Simulation summary

Calculations on the cleavage of one H atom from adsorbed SiH₂Cl₂ to form SiHCl₂* and H* on the Sc/Si termination of ScSi(010) (axes chosen so that c < a < b) with r2SCAN+rVV10//rev-vdW-DF2 (remark: the same calculation in rev-vdW-DF2 missed its lab check; a much lower path may exist; it probably has a faster way to split; DFT didn't follow the whole path; a reactant or product has no intact minimum) yield a reaction barrier measured from the adsorbed reactant of 1.72 eV and an apparent activation energy relative to the gas-phase reactant of -0.66 eV.
Calculations on H diffusion along the Σ5 (310)[001] symmetric tilt grain boundary in bcc Mo with r²SCAN (remark: this method missed its lab check) yield a migration activation energy E_m of the H interstitial along [001] of 0.41 eV and a migration activation energy E_m of the H interstitial along [13̄0] of 0.45 eV.